Simulation summary

According to PET-OMat-S (machine-learned potential), Zr2CN [Pmmn] has a ΔE relative to Fmmm of 0.460 meV atom⁻¹.